When a (111)-oriented surface of L12 AuPd3 (space group Pm-3m, No. 221) (film 9.1 angstroms in thickness) is calculated with PBEsol, the work function is 5.44 eV. We ran r²SCAN on a sheet of TiSSe and found that its work function is 5.49 eV. We ran PBE on Fe(Ta) in a sheet of TaWSe4 (sublattice concentration 1/6) and found that its work function is 5.18 eV. When a (100)-oriented surface of orthorhombic CoWP (space group Pnma, No. 62) (film 11.6 angstroms in thickness) is calculated with rev-vdW-DF2, the work function is 5.17 eV.